DFT results

compound; symmetry; system; method; remark; result
β-silicon nitride; -; substitutional antimony impurity at the nitrogen site, q = +1, S = 1/2, 3-fold coordinated N site with a mean Si–N distance of 1.74 Å, approximate Cs symmetry; HSE06 hybrid DFT; this charge is never the stable one; "net spin on all the N atoms 0.42 electrons; net spin on all the Sb atoms 0.36 electrons; net spin on all the Si atoms 0.21 electrons"
wurtzite ZnO; P63mc; N on O's site next to a vacancy of Zn, charge -2, spin 1/2, about Cs symmetry; HSE06 hybrid DFT; -; "net spin on all the N atoms 0.90 electrons; net spin on all the O atoms 0.06 electrons; net spin on all the Zn atoms 0.04 electrons"
sinoite (disilicon dinitride oxide); -; oxygen vacancy paired with an oxygen vacancy, q = +1, S = 1/2, approximate Cs symmetry; PBEsol on HSE06 geometries; this charge is never the stable one; "net spin on all the N atoms 0.38 electrons; net spin on all the O atoms 0.03 electrons; net spin on all the Si atoms 0.59 electrons"
α-quartz silica; -; interstitial nitrogen atom, q = 0, S = 1/2, approximately C1 symmetry; HSE06 hybrid DFT; -; "net spin on all the N atoms 0.36 electrons; net spin on all the O atoms 0.62 electrons; net spin on all the Si atoms 0.02 electrons"